## ordered CdS0.2Te0.8 (No. 44)
HSE12s results
volume: 33.1 Å³/atom

## AlKSi (No. 187)
GAM results
bulk modulus K: 34 GPa

## MoTiSi3C5 (No. 156)
DFT-PBEsol results
volume: 11.3 Å³/atom

## BeZnSe2 (P-4m2), +2% uniaxial strain along [001]
PBEsol+D3 results
computed minimum direct band gap: 2.194 eV

## AlTlCu2Te4 (No. 121)
r2SCAN+D3(BJ)-ATM results
ΔEf: -0.27 eV/atom

## ZnZr2Si (No. 123)
DFT-PBEsol results
remark: without LO-TO splitting
highest Γ-point phonon frequency: 339 cm^-1

## Rh2AuGe (P4/mmm)
r2SCAN+rVV10 results
volume: 14.7 Å³/atom

## Hf3CuN4 (No. 221)
hybrid DFT (HSE06) results
bulk modulus K: 264 GPa

## AlHfS (No. 129)
PET-OMAD-S (machine-learned potential) results
frequency of the lowest Γ-point optical mode (negative values denote imaginary frequencies): 87.26 cm^-1

## Al4MgSr (No. 191)
hybrid DFT (HSE06) results
volume: 22.4 Å³/atom

## Al3PtMoTi (No. 38)
r2SCAN+SOC results
density of states within about 0.2 eV of the Fermi energy: 0.283 states/eV per atom

## KIrS2 (P-3m1)
DFT-PBEsol results
ΔEf: -0.77 eV/atom